PET-OMAD-S (machine-learned potential) run on Ti3Hg (Pm-3m, #221) finished: polycrystalline P-wave velocity = 4.446 km s⁻¹, transverse wave speed cT in a polycrystalline solid = 2.041 km s⁻¹, Debye temperature from elastic constants = 266.7 K